First-principles data

compound & space group & case & functional & remark & surface energy [J/m2] \\
\hline
Mg$_{2}$Cd$_{2}$S$_{3}$Te (11$\bar{2}$0) & R3m, no. 160 & 10.5-Å-thick slab & HSE12 & doubtful: it includes the strain energy of another functional's geometry & 0.37 \\
InAu$_{2}$Sb (110) & P4/mmm, no. 123 & 11.2-Å-thick slab & HSE & doubtful: it includes the strain energy of another functional's geometry & 0.34 \\
Mg$_{2}$Pt$_{4}$Pd$_{2}$B (101) & I4/mmm, no. 139 & 4.6-Å-thick slab & r2SCAN+rVV10 & - & 1.92 \\
Co$_{2}$PtNi$_{2}$ (10$\bar{1}$1) & R$\bar{3}$m, no. 166 & 4.4-Å-thick slab & PET-OMat-S (machine-learned potential) & - & 2.11 \\
IrCo$_{4}$ (101) & I4/m, no. 87 & 8.9-Å-thick slab & PET-OMat-S (machine-learned potential) & - & 2.47 \\
Tl$_{4}$InBr$_{5}$ (100) & I4/m, no. 87 & 10.3-Å-thick slab & HSE & - & 0.08 \\
La$_{3}$FeAu (010) & C2/m, no. 12 & 5.7-Å-thick slab & r2SCAN+rVV10 & doubtful: it includes the strain energy of another functional's geometry & 1.03 \\
Ca$_{2}$Pd$_{2}$Ga (100) & C2/c, no. 15 & 14.3-Å-thick slab & PET-MAD-S 1.6 (machine-learned potential) & - & 0.93 \\
Cd$_{3}$Hg$_{2}$S$_{2}$Te$_{3}$ (11$\bar{2}$0) & R3m, no. 160 & 8.8-Å-thick slab & PET-OMat-S (machine-learned potential) & - & 0.11 \\
CoGa$_{2}$ (100) & I4/mmm, no. 139 & 5.9-Å-thick slab & MACE-MPA-0 (machine-learned potential) & - & 1.15 \\
CoPdAu$_{2}$Sn$_{4}$ (010) & C2/m, no. 12 & 10.3-Å-thick slab & r²SCAN & - & 0.99 \\
Ca$_{4}$PtAu (101) & P4/mmm, no. 123 & 16.2-Å-thick slab & mBEEF & doubtful: it includes the strain energy of another functional's geometry & 0.44 \\
BaAgAsTe3 & P21/m & (110) surface, 11.6 Å film & r2SCAN+SOC & doubtful: it includes the strain energy of another functional's geometry & 0.29 \\
Ga$_{2}$PSb (110) & I$\bar{4}$2d, no. 122 & 16.3-Å-thick slab & GGA-PBEsol & - & 0.70 \\
SbP$_{5}$ (001) & P2$_{1}$/m, no. 11 & 5.4-Å-thick slab & HSE & doubtful: it includes the strain energy of another functional's geometry & 0.27 \\
Li2Cu2TiS4 & I-42m & (001) surface, 16.8 Å film & MACE-MPA-0 (machine-learned potential) & - & 0.37 \\
Fe2PtNi & R-3m & (10-10) surface, 5.3 Å film & PET-OMat-S (machine-learned potential) & - & 2.09 \\
LaTi$_{2}$Ga$_{4}$ (100) & I4/mmm, no. 139 & 10.3-Å-thick slab & PET-MAD-S 1.6 (machine-learned potential) & - & 1.39 \\
SrIn$_{5}$ (11$\bar{2}$0) & P6/mmm, no. 191 & 10.3-Å-thick slab & BLYP & doubtful: it includes the strain energy of another functional's geometry & 0.27 \\
InCu$_{3}$O$_{2}$ (110) & Cmce, no. 64 & 11.4-Å-thick slab & PBEsol+U & doubtful: it includes the strain energy of another functional's geometry & 0.56 \\
ScZrZn$_{3}$ (001) & Cmcm, no. 63 & 8.5-Å-thick slab & SG4 & doubtful: it includes the strain energy of another functional's geometry & 1.76 \\
TaO (110) & Pm$\bar{3}$m, no. 221 & 12.8-Å-thick slab & r²SCAN & - & 2.93 \\
ZnAl (110) & P4/mmm, no. 123 & 9.9-Å-thick slab & rev-vdW-DF2 & doubtful: it includes the strain energy of another functional's geometry & 0.98 \\
HfAgZn (11$\bar{2}$0) & P$\bar{6}$m2, no. 187 & 11.3-Å-thick slab & vdW-DF3-opt2 & doubtful: it includes the strain energy of another functional's geometry & 1.74 \\